Calculated properties

When a Cuᵢ center in ordered In₀.₂₅Al₀.₇₅P in P4̄3m (ordered alloy) is calculated with HSE06 + a hydrogenic model with r²SCAN's band mass (remark: a lower state may be missing; less sure for a partly filled d or f shell; the host's gap may be too narrow; this method missed its lab check), the E(+1/0) - E_VBM is 2.32 eV and the E_CBM - E(+1/0) is 0.08 eV. When a Zn atom (bonded to 4 O; 3.55 Å from the defect) at an O vacancy holding one H (charge +1; as H on metal; the missing O was bonded to 4 Zn; nearest metals Zn at 1.8 Å, Zn at 2.1 Å, Zn at 2.7 Å, Zn at 2.8 Å and Ga at 3.5 Å) in amorphous In-Ga-Zn oxide (In:Ga:Zn = 1:3:6) is calculated with LAK on r²SCAN geometries (remark: such values missed their lab check; a learned potential made the glass), the QCC C_Q for Zn-67 is 17.6 MHz. When an O atom (bonded to 2 Ga and 1 Zn; 2.84 Å from the defect) at interstitial H (charge -1; as a hydroxyl; nearest metals Ga at 2.5 Å, Ga at 2.7 Å, In at 2.7 Å, In at 2.7 Å and Zn at 2.8 Å) in amorphous In-Ga-Zn oxide (In:Ga:Zn = 1:4:1) is calculated with r²SCAN (remark: not checked against measurements; a learned potential made the glass; metals trap two of the electrons, and in HSE06 such forms are almost never as stable as charge +1; includes a lasting rearrangement of the glass; without the cell's charged background, about 0.2 eV higher per unit of positive charge; with the core hole its sign may differ), the O 1s binding energy shift in the initial-state approximation, relative to the O mean in the pristine film is 0.10 eV and the initial-state O 1s core-level shift (CLS) from the same atom's binding energy in the pristine structure is -0.37 eV. When an O atom (bonded to 2 Ga and 1 Zn; 2.86 Å from the defect) at an O vacancy holding two H (charge 0; as two H on metals; the missing O was bonded to 3 Ga; nearest metals Ga at 1.8 Å, Ga at 2.1 Å, Ga at 2.2 Å, Zn at 3.4 Å and Ga at 3.5 Å) in amorphous Ga-Zn-O with Ga:Zn = 2:1 is calculated with LAK on r²SCAN geometries (remark: such values missed their lab check; a learned potential made the glass), the ¹⁷O quadrupole coupling C_Q (eQV_zz/h) is 5.39 MHz. When α-quartz SiO2(10-10) with 7.6 vicinal silanols per nm², after replacing 7.6 OH per nm² by F (periodic surface cell, 1.31 nm² in area) is calculated with r²SCAN+rVV10 (remark: from a provisional projection), the ICOHP_avg,before of retained Si–O back bonds for surface Si that ends up bonded to 1 added F is -9.04 eV and the post-modification mean ICOHP of surviving back bonds to O at surface Si bonded to 1 added F is -9.11 eV. We ran RPBE ΔSCF on r²SCAN+rVV10 geometries on a surface W atom (bonded to O and 10 W, and to O of the adsorbate; 1.2 Å below the adsorbate-free surface's top heavy atom; one of 2 alike) beside reacted HCOOH (split into CH2O (on W) and O (on W)) on half-monolayer (2×1) phase of O in triply coordinated sites on W(110) (areal coverage of 0.88 per square nanometer) (remark: its lab check passed, but had no case like this; other products may be lower) and found that its E_B(W 4f7/2) (E_F = 0, calibrated to one experimental line) is 31.67 eV and its W 4f7/2 core-level shift with respect to the substrate line is 0.28 eV. When NaCl-type Zn₀.₆₇Mg₀.₃₃O with sodium substituting for 8.33% of the cations and charge-balancing vacancies at 4.17% of the oxygen positions (0 GPa, Zn₂₈Mg₁₆Na₄O₄₆ quasirandom supercell, single configuration) is calculated with r²SCAN+rVV10, the unit-cell volume per cation site is 19.32 Å³. When an O atom (bonded to 1 H at 0.96 Å, 1 Si at 1.68 Å and 1 In at 2.39 Å; bonded to the added H; 2.0 Å into the amorphous SiO2 from the interface) at interstitial H (charge +1; 2.8 Å into the amorphous SiO2 from the interface) in a stack of a-SiO₂ on a-InGaZnO₄ (model 2) is calculated with HSE06 (remark: one small model of the interface), the IAO-derived net atomic charge q(O) in the ground state is -0.79 e.